According to r²SCAN ΔSCF on r²SCAN+rVV10 geometries, a Br atom (bonded to Al and 2 Ni of the surface) of adsorbed atomic Br on bare NiAl(110) (coverage 1.08 per nm²) (remark: its lab check passed, but had no case like this) has a core-level Br 3d5/2 binding energy (from the Fermi level, calibrated to one measured line) of 69.22 eV.

At the RPBE ΔSCF on r²SCAN+rVV10 geometries level, a Br atom (bonded to Ru of the surface) of reacted Br2 (split into 2 × Br (on Ru)) on (0001) surface of ruthenium with every fcc hollow occupied by one hydrogen atom (surface coverage 0.99 nm⁻²) (remark: other products may be lower) shows a core-level Br 3d5/2 binding energy (from the Fermi level, calibrated to one measured line) of 67.19 eV.

At the PBEsol ΔSCF on r²SCAN+rVV10 geometries level, a Br atom (bonded to Ga of the surface) of reacted HBr (split into Br (on Ga) and H (on N)) on pristine GaN(10-10) (surface coverage 1.01 nm⁻²) (remark: its lab check passed, but had no case like this; other products may be lower) shows a core-level Br 3d5/2 binding energy (from the vacuum level of the adsorbate-free surface, calibrated to one measured line) of 73.76 eV.

At the PBEsol ΔSCF on r²SCAN+rVV10 geometries level, a Br atom (bonded to Hf; one of 3 alike) of intact adsorbed HfBr4 on a-Al2O3 functionalized with OH at 7.2 groups/nm² (surface coverage 0.90 nm⁻²) (remark: its lab check passed, but had no case like this; one small patch, and a learned potential made the glass; the surface is metastable, as it has a lower form; a bond of the surface opens) shows a core-level Br 3d5/2 binding energy (from the vacuum level of the adsorbate-free surface, calibrated to one measured line) of 73.23 eV.

At the PBEsol ΔSCF on r²SCAN+rVV10 geometries level, a Br atom (bonded to 3 Ir of the surface) of reacted HBr (split into Br (on Ir) and H (on Ir)) on Ir(111) (clean surface) (surface coverage 0.98 nm⁻²) (remark: other products may be lower) shows a core-level Br 3d5/2 binding energy (from the Fermi level, calibrated to one measured line) of 69.37 eV.

According to HSE06 ΔSCF on r²SCAN+rVV10 geometries, a Br atom (no bond to the surface; accepting 2 H bonds from N) of reacted HBr (split into Br (with no bond to the surface) and H (on N)) on Si(100)-(2×1), with one NH2 and one H on each dimer, and every NH2 on the same side of the row (coverage 0.85 per nm²) (remark: its lab check passed, but had no case like this; other products may be lower) has a core-level Br 3d5/2 binding energy (from the vacuum level of the adsorbate-free surface, calibrated to one measured line) of 71.42 eV.

According to r²SCAN ΔSCF on r²SCAN+rVV10 geometries, a Br atom (bonded to Hf, and to Cu of the surface; one of 2 alike) of intact adsorbed HfBr4 on Cu(111) (clean surface) (surface coverage 1.14 nm⁻²) (remark: its lab check passed, but had no case like this) has a core-level Br 3d5/2 binding energy (from the Fermi level, calibrated to one measured line) of 68.99 eV.

At the r²SCAN ΔSCF on r²SCAN+rVV10 geometries level, a Br atom (bonded to Hf, and to 3 Mo of the surface; one of 2 alike) of intact adsorbed HfBr4 on bare Mo(110) (coverage 0.89 per nm²) (remark: its lab check passed, but had no case like this; partly dissociated, with a bond stretched by over 18%) shows a core-level Br 3d5/2 binding energy (from the Fermi level, calibrated to one measured line) of 69.96 eV.